Simulation summary

When the reaction AlH2(N(CH3)2)* → AlH(N(CH3)2)* + H* on Mo(110) is calculated with RPBE//rev-vdW-DF2 (remark: this method puts whole depositions too far uphill; a bond is so stretched that an adsorbate may be little more than its pieces), the reaction energy at infinite separation of the adsorbed species is -0.20 eV.

When the elementary step Al(CH3CH(CH2)CH3)F* → CH3CH(CH2)CH3* + AlF* on RuAl(100) (Al termination) is calculated with RPBE//rev-vdW-DF2 (remark: this method puts whole depositions too far uphill), the reaction energy at infinite separation of the adsorbed species is 0.38 eV.